First-principles data

crystal  symmetry  system  theory  remark  result
GeVO3  R-3, rhombohedral  -  r2SCAN+U  -  largest site-resolved magnetic moment 2.17 Bohr magnetons; saturation magnetic polarisation Js 0.00 T; magnetic energy difference ΔE = E_other − EFM (lowest-energy other order) -224 meV per magnetic atom
CdSbAs  Pna21  (100) surface  r²SCAN  -  surface energy 0.27 J/m2
MoNiB  Pnma  -  r²SCAN  -  shear modulus 164 GPa; Young's modulus of elasticity 418 GPa
YNb3O6  P-62m, hexagonal  -  r²SCAN  -  atomic volume 12.8 Å³ per atom
Fe3PdAs8  P2/m, monoclinic  -  r2SCAN+DMFT at 600 K with a fixed double counting  with mostly assumed scattering  κe(600 K) from paramagnetic DMFT 5.9 W/m-K
Li2W4O8I3Br7  P-1  -  r2SCAN+rVV10  -  net spin moment 0.00 Bohr magnetons per atom
Cu3Ga  I4/mmm, tetragonal  -  PBEsol  -  ρ 9.00 g/cm³; formation energy ΔEcp relative to the most competing phases 7 meV/atom; density of states at the Fermi level 0.30 per eV per atom
Ca2CrRuO6  P2_1/c, monoclinic  -  r2SCAN+U  -  atomic volume 11.0 Å³ per atom
Mg2TeS  R3m  -  HSE06  -  computed Eg^dir 2.35 eV; computed band gap including spin-orbit coupling 2.05 eV
RhSn  P-62m, hexagonal  -  PBEsol  -  net spin moment 0.00 Bohr magnetons per atom
LiBiSiS4  P4/nbm  -  r2SCAN+rVV10  -  ρ 3.98 g/cm³; formation energy ΔEcp relative to the most competing phases 52 meV/atom; cohesive energy per atom 3.83 eV atom⁻¹
Zn2Ni3O8  P4_332, cubic  temperature: 300  r2SCAN+U  -  lattice thermal conductivity along the most conductive direction at 300 K (BTE, r2SCAN+U) 10.02 W/m-K; orientation-averaged κph at 300 K with all elements monoisotopic (Boltzmann transport, r2SCAN with a Hubbard U correction) 10.14 W/m-K; four-phonon contribution to the total scattering rate of heat-carrying phonons at 300 K (BTE, r2SCAN+U) 4.8 %; thermal-conductivity-weighted median phonon mean free path Λ50 at 300 K (Boltzmann transport, r2SCAN with Hubbard U) 124.9 nm; a-axis lattice thermal conductivity κ_lat at 300 K (r2SCAN+U, phonon BTE) 10.02 W/m-K; lattice thermal conductivity along the b axis at 300 K (BTE, r2SCAN+U) 10.02 W/m-K
AgI  P3_221, trigonal  -  DD-r2SCANH with spin-orbit coupling  -  DD-r²SCANH direct–fundamental gap difference Eg,dir − Eg 0.27 eV
ZrIBr  R3m, rhombohedral  -  HSE06  -  computed Eg^dir 1.78 eV
Ba2PtTe  Fm-3m, cubic  -  r2SCAN+rVV10  -  computed band gap Eg 1.35 eV
IrOs2Te6  Pnma, orthorhombic  -  r²SCAN  -  atomic volume 23.9 Å³ per atom
SrCdSeS(10-14)  R3m, rhombohedral  -  r2SCAN+rVV10  -  surface energy 0.48 J/m2
Cu2SCl  P-3m1  -  r2SCAN, for the best-conducting or the mean polarisation  -  first plasmon energy Ep (best-conducting or mean polarisation) 1.73 eV
Cu7Ge2  P-62m, hexagonal  -  r²SCAN  -  ρ 8.70 g/cm³; formation energy ΔEcp relative to the most competing phases 87 meV/atom; cohesive energy per atom 3.80 eV atom⁻¹; density of states at the Fermi level 0.25 per eV per atom
HfTaMo2  Fm-3m, cubic  -  r²SCAN  -  ρ 13.24 g/cm³; formation energy ΔEcp relative to the most competing phases 95 meV/atom; cohesive energy per atom 6.46 eV atom⁻¹; density of states at the Fermi level 1.14 per eV per atom
Fe2Co  P-3m1, trigonal  start: PBEsol  G0W0@PBEsol  -  electron lifetime at 2 eV (G0W0 on PBEsol) 3.6 fs; electron IMFP at 2 eV from PBEsol-based G0W0 1.2 nm; hole lifetime at 2 eV (G0W0 on PBEsol) 5.5 fs; hole IMFP at 2 eV from PBEsol-based G0W0 0.8 nm; electron IMFP at 5 eV from PBEsol-based G0W0 1.1 nm; ratio of majority-spin to minority-spin electron inelastic mean free paths at 2 eV (G0W0 on PBEsol) 27.0
LaBi2Te4I(01-12)  P3m1, trigonal  -  r2SCAN+rVV10  -  surface energy 0.48 J/m2
HfSi2O6  C2, monoclinic  -  r²SCAN  -  ρ 4.01 g/cm³; formation energy ΔEcp relative to the most competing phases 144 meV/atom; cohesive energy per atom 6.80 eV atom⁻¹
HfZrC(100)  C2/m, monoclinic  -  r²SCAN  -  surface energy 1.72 J/m2
MoBO3  R-3c, rhombohedral  start: r²SCAN  spin-polarised G0W0@r2SCAN (with r2SCAN+U's spin-orbit coupling added)  -  QP gap Eg (G0W0/r2SCAN, with spin-orbit interaction) 3.20 eV; energy separation between spin-up and spin-down conduction band minima from single-shot GW on r2SCAN with SOC 0.00 eV; position of the lowest empty d state relative to the CBM from r²SCAN-based G₀W₀ with spin-orbit coupling 0.00 eV
Ba4ZnGaN4  P-1  (01-1) surface  r2SCAN+rVV10  -  ionization energy 2.15 eV
Rb4Cu2HgO4  Pmna  -  r2SCAN+U  -  atomic volume 22.8 Å³ per atom
HfNb2ON4  Cmc2_1, orthorhombic  -  r²SCAN  -  ΔEf -1.69 eV atom⁻¹
CaV3O8  P2_1/m, monoclinic  -  r2SCAN+U  -  computed Eg^dir 0.93 eV
Li6Pd5As(121)  P2/m, monoclinic  -  r²SCAN  -  surface energy 1.01 J/m2
CoAlSi  Pnma, orthorhombic  -  r²SCAN  -  ΔEf -0.21 eV atom⁻¹
Fe2NiSi(110)  Fm-3m, cubic  -  r²SCAN  -  work function φ 4.80 eV